Calculated properties

PBE gives BaCaAl7Ga (P2) a mean distance from Al to its 4 nearest neighbours of 2.684 Å and a mean distance from Ga to its 4 nearest neighbours of 2.690 Å. PBE gives InAl3O6 (Cm) a mean distance from Al to its 4 nearest neighbours of 1.847 Å.